{"formula": "(H3O)Ti2O3(HF)F3·2H2O", "sg": "P2_1", "case": "spin-paired calculation", "xc": "r2SCAN+rVV10", "calculated density [g/cc]": 2.46, "crystal binding energy relative to isolated atoms [eV atom⁻¹]": 4.46}
{"formula": "Sc3SiB4", "sg": "P-6m2", "xc": "r2SCAN meta-GGA", "calculated density [g/cc]": 3.51, "signed distance to the hull of all other phases (positive above) [meV per atom]": 116, "crystal binding energy relative to isolated atoms [eV atom⁻¹]": 5.97, "total DOS at the Fermi energy [per eV per atom]": 0.43}
{"formula": "ordered Hg0.5Zn0.5Se0.5S0.5", "sg": "R3m", "xc": "r2SCAN meta-GGA", "calculated density [g/cc]": 6.47, "signed distance to the hull of all other phases (positive above) [meV per atom]": 106, "crystal binding energy relative to isolated atoms [eV atom⁻¹]": 2.36}
{"formula": "AuZnAl", "sg": "F-43m", "xc": "r2SCAN meta-GGA", "calculated density [g/cc]": 8.85, "signed distance to the hull of all other phases (positive above) [meV per atom]": 36, "crystal binding energy relative to isolated atoms [eV atom⁻¹]": 3.14, "total DOS at the Fermi energy [per eV per atom]": 0.33}
{"formula": "germanium(IV) sulfide", "sg": "I-42d", "expt.": "GeS2 (phase not stated): density 2.94 g/cm³ (287 K), cohesive energy 3.63 eV per atom (heats of formation)", "xc": "r2SCAN meta-GGA", "calculated density [g/cc]": 3.13, "signed distance to the hull of all other phases (positive above) [meV per atom]": 7, "crystal binding energy relative to isolated atoms [eV atom⁻¹]": 3.66}
{"formula": "AuPO3", "sg": "Pmma", "xc": "r2SCAN+rVV10", "calculated density [g/cc]": 6.97, "signed distance to the hull of all other phases (positive above) [meV per atom]": 175, "crystal binding energy relative to isolated atoms [eV atom⁻¹]": 4.60}
{"formula": "ordered MoSe0.5S1.5", "sg": "P3m1", "xc": "vdW-DF3-opt2", "calculated density [g/cc]": 5.53, "signed distance to the hull of all other phases (positive above) [meV per atom]": 7}
{"formula": "C16 Zr2Fe", "xc": "r2SCAN meta-GGA", "calculated density [g/cc]": 6.94, "signed distance to the hull of all other phases (positive above) [meV per atom]": 113, "crystal binding energy relative to isolated atoms [eV atom⁻¹]": 5.33, "total DOS at the Fermi energy [per eV per atom]": 1.25}
{"formula": "SrMg2N2", "sg": "P-3m1", "xc": "r2SCAN+rVV10", "calculated density [g/cc]": 3.83, "signed distance to the hull of all other phases (positive above) [meV per atom]": -42, "crystal binding energy relative to isolated atoms [eV atom⁻¹]": 3.96}
{"formula": "perovskite GdRhO3", "xc": "BEEF-vdW", "calculated density [g/cc]": 8.39}
{"formula": "Sr2AlSbO6", "sg": "Fm-3m", "xc": "r2SCAN meta-GGA", "calculated density [g/cc]": 5.94, "signed distance to the hull of all other phases (positive above) [meV per atom]": -28, "crystal binding energy relative to isolated atoms [eV atom⁻¹]": 5.46}
{"formula": "Ni2Zn2Ge", "sg": "P-3m1", "xc": "r2SCAN meta-GGA", "calculated density [g/cc]": 7.92, "signed distance to the hull of all other phases (positive above) [meV per atom]": 17, "crystal binding energy relative to isolated atoms [eV atom⁻¹]": 3.45, "total DOS at the Fermi energy [per eV per atom]": 0.41}
{"formula": "V3O", "sg": "P4_2/mnm", "xc": "r2SCAN meta-GGA", "calculated density [g/cc]": 6.07, "signed distance to the hull of all other phases (positive above) [meV per atom]": 73, "crystal binding energy relative to isolated atoms [eV atom⁻¹]": 5.31, "total DOS at the Fermi energy [per eV per atom]": 0.53}
{"formula": "Cd3Si2I6F8", "sg": "P-3", "xc": "r2SCAN meta-GGA", "calculated density [g/cc]": 3.91, "signed distance to the hull of all other phases (positive above) [meV per atom]": 12, "crystal binding energy relative to isolated atoms [eV atom⁻¹]": 3.52}
{"formula": "BaCo2Si2", "sg": "Pnma", "xc": "r2SCAN meta-GGA", "calculated density [g/cc]": 5.05, "crystal binding energy relative to isolated atoms [eV atom⁻¹]": 4.39}
{"formula": "Ta3SnB", "sg": "Cmcm", "xc": "r2SCAN meta-GGA", "calculated density [g/cc]": 13.79, "signed distance to the hull of all other phases (positive above) [meV per atom]": 142, "crystal binding energy relative to isolated atoms [eV atom⁻¹]": 6.93, "total DOS at the Fermi energy [per eV per atom]": 0.44}
{"formula": "Ac2CoSi", "sg": "R3m", "xc": "r2SCAN+rVV10", "calculated density [g/cc]": 7.53, "signed distance to the hull of all other phases (positive above) [meV per atom]": 74, "crystal binding energy relative to isolated atoms [eV atom⁻¹]": 4.71, "total DOS at the Fermi energy [per eV per atom]": 0.68}
{"formula": "TaNbAuC", "sg": "R-3m", "xc": "r2SCAN meta-GGA", "calculated density [g/cc]": 13.42, "signed distance to the hull of all other phases (positive above) [meV per atom]": 8, "crystal binding energy relative to isolated atoms [eV atom⁻¹]": 6.85, "total DOS at the Fermi energy [per eV per atom]": 0.58}
{"formula": "RbHf7N8", "sg": "P-6m2", "xc": "r2SCAN meta-GGA", "calculated density [g/cc]": 11.90, "signed distance to the hull of all other phases (positive above) [meV per atom]": 36, "total DOS at the Fermi energy [per eV per atom]": 0.20}
{"formula": "Nb2Ni5Cu", "sg": "P4/mmm", "xc": "r2SCAN meta-GGA", "calculated density [g/cc]": 9.21, "signed distance to the hull of all other phases (positive above) [meV per atom]": 34, "crystal binding energy relative to isolated atoms [eV atom⁻¹]": 5.21, "total DOS at the Fermi energy [per eV per atom]": 0.43}
{"formula": "K2Ge2SiO7", "sg": "P2_1", "xc": "r2SCAN meta-GGA", "calculated density [g/cc]": 3.37, "signed distance to the hull of all other phases (positive above) [meV per atom]": 22, "crystal binding energy relative to isolated atoms [eV atom⁻¹]": 5.04}
{"formula": "TlErTe2", "sg": "R-3m", "expt.": "density 7.58 g/cm³ (α-NaFeO2 type, X-ray density)", "xc": "r2SCAN+rVV10", "calculated density [g/cc]": 7.78, "signed distance to the hull of all other phases (positive above) [meV per atom]": -51}
{"formula": "CuMnS2", "sg": "Cm", "xc": "r2SCAN meta-GGA", "calculated density [g/cc]": 4.37, "signed distance to the hull of all other phases (positive above) [meV per atom]": 26, "crystal binding energy relative to isolated atoms [eV atom⁻¹]": 3.94, "total DOS at the Fermi energy [per eV per atom]": 0.29}
{"formula": "CaY3Si4", "sg": "Pmmn", "xc": "r2SCAN meta-GGA", "calculated density [g/cc]": 3.93, "signed distance to the hull of all other phases (positive above) [meV per atom]": 3, "crystal binding energy relative to isolated atoms [eV atom⁻¹]": 4.96, "total DOS at the Fermi energy [per eV per atom]": 0.45}